## hexagonal TiZrAs₂ (P6₃mc), (11-20) surface plane, film 9.2 angstroms in thickness
GGA-PBEsol results
average DOS within approximately ±0.2 eV of the Fermi level: 0.661 states/eV per atom

## hexagonal AgF (silver monofluoride) (P6₃/mmc), (10-10) surface plane, film 10.6 angstroms in thickness
r²SCAN results
average DOS within approximately ±0.2 eV of the Fermi level: 0.083 states/eV per atom